First-principles data

Calculations on the etch step CH3F(g) → CH3 (on 1 Al) + F (on 1 Al) (CH3F breaking its C-F bond) on bare aluminum (111) facet (1.10 nm² supercell) with r2SCAN+rVV10 (remark: not checked against measurements) yield an activation energy from the adsorbed state of 0.61 eV, an ETS − E_separated reactants of 0.41 eV, a reverse reaction barrier of 2.47 eV and a maximum energy climb along the reaction path, from any state to a later one of 0.61 eV.